Calculated properties

one Ta atom on free-standing pristine hexagonal bilayer SiO2; RPBE on r2SCAN+rVV10 geometries (remark: not checked against measurements; a lower path may be missing; assumes that the spin changes freely); barrier to pass through the sheet from its deepest site: 2.99 eV
Ga2O3 (C2/m), β-gallia-type structure, axes b < c < a, β = 104°, in biaxial tension in (001), equal strains in the plane, free along its normal; HSE06 on r2SCAN geometries (remark: past the first instability in r2SCAN; on a coarse k-mesh that may miss the band edges); band gap (at r2SCAN's highest stress): 2.26 eV
NiSi2 (nickel disilicide), close-packed ledge of type A, with a fourfold microfacet, on (111)-oriented surfaces, CaF2 structure, single-trilayer step on unreconstructed (335) vicinal, complete Si/Ni/Si terraces of width 12.1 Å, next-to-lowest-energy PBEsol edge termination at the center of the chemical potential window, 5-coordinate Si as its least coordinated site, 1 additional Si per edge repeat compared with bulk plus terraces; LDA on rescaled PBEsol geometries (remark: the same calculation in r2SCAN+rVV10 missed its lab check); step formation energy per period (chemical potentials midway between the pure elements' limits): 965 meV; step formation energy per length (chemical potentials midway between the pure elements' limits): 254.4 meV/Å; step formation energy per period (Ni-rich, at pure Ni's chemical potential): 1310 meV; step formation energy per period (Si-rich, at pure Si's chemical potential): 620 meV
gas-phase dissociation BH(NEt2)⁻ → BH⁻ + NEt2; ωB97M-V//ωB97X-D3(BJ) (remark: not checked against measurements; the ion is at best metastable); dissociation energy at 0 K: 4.37 eV